First-principles data

Compound & System & Method & Remark & Maxwellian EII rate coefficient at kT_e = 2 eV [m³/s] & Maxwellian EII rate coefficient at kT_e = 3 eV [m³/s] & Maxwellian EII rate coefficient at kT_e = 5 eV [m³/s] & Maxwellian EII rate coefficient at kT_e = 10 eV [m³/s] \\
\hline
gaseous SnCl3I & name: trichloroiodotin & binary-encounter-Bethe (BEB) theory on G0W0 levels//ωB97X-D3(BJ) & not checked against measurements & 4.2e-16 & 3.9e-15 & 2.7e-14 & 1.4e-13 \\
gaseous SiF2(OSiH3) & name: difluoro(siloxo)silicon & binary-encounter-Bethe (BEB) theory on G0W0 levels//ωB97X-D3(BJ) & not checked against measurements & 1.2e-16 & 1.2e-15 & 9.3e-15 & 5.7e-14 \\
gaseous In(Me-amd) & name: (N,N'-dimethylacetamidinato)indium & binary-encounter-Bethe (BEB) theory on G0W0 levels//ωB97X-D3(BJ) & not checked against measurements & 1.2e-15 & 7e-15 & 3.5e-14 & 1.6e-13 \\
gaseous Zn(OtBu)2 & name: bis(tert-butoxo)zinc & binary-encounter-Bethe (BEB) theory on G0W0 levels//ωB97X-D3(BJ) & not checked against measurements & 5.1e-16 & 4.6e-15 & 3.3e-14 & 1.8e-13 \\